RPBE on r²SCAN geometries gives the recoil ejection of HfF from the surface of clean amorphous HfO2 after replacing O with 2 F at 2.5 nm⁻² (outward normal kick, whole HfF moiety with shared ligands, anchored by 3 Hf-O, 3 Hf-F and 1 F-Hf bonds, Hf 2.83 Å below the highest atom, 1.19 nm² cell, 0 K) (remark: not checked against measurements; a learned potential made the glass) a frozen-atom removal energy (to take neutral HfF far away with every atom frozen) of 18.45 eV.